Computed values

model native oxide of W: a-WO3, 4.1 OH nm⁻², bis(cyclopentadienyl)ruthenium adsorbed, 1.46 nm² supercell by transition-state theory on optB88-vdW//r2SCAN+rVV10 (remark: not checked against measurements; one patch of a glass that a learned potential made) => Arrhenius activation energy for molecular desorption (250 °C) 1.00 eV, log10 of the rate constant for non-dissociative desorption in s⁻¹ at 150 °C 5.0, log10 of the rate constant for non-dissociative desorption in s⁻¹ at 250 °C 7.3, log10 of the rate constant for non-dissociative desorption in s⁻¹ at 350 °C 8.8, log10 of the rate constant for non-dissociative desorption in s⁻¹ at 450 °C 9.9
gaseous ZnCp2⁻, doublet, rearranged, anion of: bis(cyclopentadienyl)zinc by ωB97X-D3(BJ) => ZPVE 4.471 eV
α-quartz SiO2 (space group P3221), C on Si's site, charge +1, C1 symmetry, local vibrational mode: the highest of 2 by RPBE at r2SCAN's lattice (remark: its lab check passed, but had no case like this) => harm. freq. 1475 cm-1
gaseous SiF2(OH)2, name: difluorodihydroxysilane by binary-encounter-Bethe (BEB) theory on Hartree-Fock orbitals with an ωB97M-V threshold (remark: not checked against measurements) => σ_max (total electron-impact ionization) 7.19 Å², electron energy at which the ionization cross section peaks 109 eV
NH2/NH-terminated β-Si3N4(0001) (6.0 NH2/nm², 6.0 NH/nm²), etch step (*N)SiF3 + H2(g) → *NH + SiHF3(g) (H2 breaking the last Si-N back bond; once the site has reacted with 2 HF; the site also has a dative bond), 1.50 nm² surface cell by r2SCAN+rVV10 (remark: the reference surface relaxed to a lower form) => E_HOMO (slab, before reaction, vs. vacuum) -4.98 eV, lowest unoccupied level of the slab relative to the vacuum level before reaction -0.92 eV, Δμ_⊥ per cell (initial surface → TS, outward positive) -0.33 e Å
an isolated pair of neutral H and Mo atoms, lowest electronic state found, relative to the separate atoms by scalar-relativistic PBE0 (remark: not checked against measurements) => two-body interaction energy at 1.2 Å separation 0.974 eV, two-body interaction energy at 1.3 Å separation -0.528 eV, two-body interaction energy at 1.4 Å separation -1.459 eV
pristine m-HfO2(-111), ordered monolayer of the phosphonic acid C2H7O3P (R-PO(OH)2 → RPO3H* + H*, R = ethyl, H* on a surface anion), 2-molecule cell, 4.58 molecules/nm² by BEEF-vdW on rev-vdW-DF2 geometries (remark: this kind of calculation missed its lab check; such changes were mostly too negative; a proton has passed between the heads, so the equation gives their average form) => ΔWF upon coating (vacuum-level offset, band bending not included) -1.24 eV
gas-phase dissociative ionization e⁻ + HfCpBr2 → HfCpBr⁺ + Br + 2 e⁻ by B2GP-PLYP-D3(BJ)//ωB97X-D3(BJ) (remark: not checked against measurements) => thermochemical threshold at 0 K 11.10 eV
Cp adsorbed on Si-terminated C54-TiSi2(111) precovered with 8.8 Si per nm², 1.36 nm² cell by rev-vdW-DF2 (remark: this method missed its lab check on clean surfaces) => formation energy referenced to gas-phase CH4 and H2 5.45 eV, adsorption energy difference from the bare surface (positive if weaker) 0.16 eV
bare Mo(110), band of the S-C stretch of CH2 bonded to C and S (mixed with the skeletal bend at Mo bonded to 10 Mo and S; one mode per cell) at the reacting site after the step EtSH → SEt* + H* (EtSH dissociates at a bond to H), 1.1 nm² cell by r2SCAN+rVV10 (remark: not checked against measurements; the product may have lower forms) => IR intensity per cell from the dynamic dipole normal to the surface 0.1 km/mol
aqueous cleavage of the B-O bond of B(OH)2-OSi(OH)3 (a cluster model of borosilicate glass) by HF with acetic acid, 3 extra explicit H2O, [preassociated etchant] = 1 M, associative mechanism by ωB97M-V/SMD//B3LYP-D4 (remark: this method missed its lab check) => Gibbs free energy barrier at 25 °C (largest rise from the reactants or any preceding minimum) 40.4 kJ mol⁻¹, per-bond log10 TST rate (rate in s⁻¹) for 1 M preassociated etchant at T = 25 °C 5.7
amorphous InGaZnO4 generated with a cooling rate of 270 K/ps, Zn atom (bonded to 4 O; 2.48 Å from the defect) at an O vacancy holding two H (charge +2; as one H on metal and a hydroxyl; the missing O was bonded to 2 In and 2 Ga; nearest metals Ga at 1.8 Å, In at 2.0 Å, Ga at 2.4 Å, In at 2.6 Å and In at 3.7 Å) by r2SCAN meta-GGA (remark: such values missed their lab check; a learned potential made the glass; the sign means little, as η is near 1) => C_Q (e²qQ/h) of ⁶⁷Zn -40.0 MHz, EFG asymmetry parameter η 0.96